Task: estimate the DD-r²SCAN result for the vacancy-beryllium pair (V_{Al}–Be_{Al}) in wurtzite aluminum nitride in P63mc (total spin moment of 2 μB in the +2 charge state and 1 μB in the +1 charge state) (remark: the same atoms are lower as another defect; such values missed their lab check).
Answer: photon energy of vertical emission on electron capture at charge +2, if radiative 4.42 eV, vertical defect-to-conduction-band transition energy, initial charge +1 6.06 eV, Eem for hole capture at q = +1 (vertical, if radiative) 0.59 eV and vertical valence-band-to-defect transition energy, initial charge +2 2.23 eV

Q: What does DFT (r2SCAN) give for Ta in Im-3m (under a constant hydrostatic pressure of 8 GPa, in tension along [100], other stresses relaxed, stress and strain counted from the hydrostatic state)?
A: The relative change in volume ΔV/V0 under 1% tensile strain is 0.2 %, the relative change in volume ΔV/V0 under 2.5% tensile strain is 0.7 %, the relative change in volume ΔV/V0 under 5% tensile strain is 1.4 %, the relative change in volume ΔV/V0 under 7.5% tensile strain is 2.0 %, the relative change in volume ΔV/V0 under 10% tensile strain is 2.7 % and the relative change in volume ΔV/V0 under 12.5% tensile strain is 3.3 %.

Task: estimate the HSE06 on r²SCAN geometries result for a Ga atom (bonded to 4 O at 1.81 to 1.92 Å) in amorphous InGaZnO4 of low density (4.75 g/cm³) (defect-free, quenched sample 4) (remark: such values missed their lab check; a learned potential made the glass).
Answer: NQCC C_Q for Ga-71 33.4 MHz

Q: What does r²SCAN on r²SCAN+rVV10 geometries give for an O atom (in Cl2HHfO2; bonded to H, O and Hf) of the adsorbed product of the step O-HfCl3* + H2O2 → O-HfCl2(OOH)* + HCl (earlier: HfCl4 binds at O-H and loses Cl as HCl) on (101) face of alpha-cristobalite SiO2 carrying 4.9 hydroxyls per square nanometre as single silanols (adsorbed at a surface density of 0.61 × 10¹⁴ per cm²) (remark: the product may have lower forms)?
A: The ground-state QTAIM charge of O is -0.70 e.